Computed values

Q: What does r²SCAN give for MgBaS$_{2}$ (space group Pnma, No. 62)?
A: The bulk elastic modulus is 52 GPa.

Q: What does r²SCAN give for CuLi$_{5}$O$_{3}$ (space group P3m1, No. 156)?
A: The bulk elastic modulus is 92 GPa.

Q: What does r²SCAN give for HgV$_{2}$O$_{6}$ (mercury(II) metavanadate) (space group Pbcn, No. 60)?
A: The bulk elastic modulus is 125 GPa.

Q: What does r²SCAN+U give for HfNiCu$_{2}$O$_{6}$ (space group R3, No. 146)?
A: The bulk elastic modulus is 192 GPa.

Q: What does r²SCAN give for AlZrCo$_{2}$ (space group Fm-3m, No. 225)?
A: The bulk elastic modulus is 150 GPa.

Task: estimate the r²SCAN result for ZrNb2Fe4Co (space group R3m).
Answer: bulk elastic modulus 160 GPa

Task: estimate the r²SCAN result for IrMg$_{3}$O$_{6}$ (space group Ia-3, No. 206).
Answer: bulk elastic modulus 148 GPa

Task: estimate the r²SCAN result for Al$_{2}$MoNbTi$_{4}$ (space group Amm2, No. 38).
Answer: bulk elastic modulus 140 GPa